Computed values

According to r2SCAN+rVV10, rock-salt CoO has an E_f of -1.1 eV atom⁻¹. In experiments on it, the formation enthalpy is -237.9 kJ/mol.
At the hybrid DFT (HSE06) level, CsLu7S11 [Cmce] shows an E_f of -2.2 eV atom⁻¹.
According to r2SCAN+D4, cubic TiBaO₃ [Pm3̄m] has an E_f of -3.5 eV atom⁻¹. In the lab, TiBaO3 (P4mm) shows a formation enthalpy of -1659.8 kJ/mol, or -3.4405 eV/atom (298 K).
According to DFT (LDA), CsCl-type TmCd [Pm-3m] has an E_f of -0.4 eV atom⁻¹.
According to LAK, ErCl3 [C2/m] has an E_f of -2.7 eV atom⁻¹. Experiment gives it a formation enthalpy of -229.07 kcal/mol, or -2.4834 eV/atom (298 K, solution calorimetry).
According to DFT (PBEsol), o-Fe₇C₃ [Pnma] has an E_f of 0.0 eV atom⁻¹.
At the r2SCANh level, barium hexaferrite (Fe₁₂BaO₁₉) shows an E_f of -1.9 eV atom⁻¹.
At the SCAN level, α-SnS [Pnma] shows an E_f of -0.5 eV atom⁻¹. Experimentally, SnS (Pnma) has a formation enthalpy of -100 kJ/mol (298 K).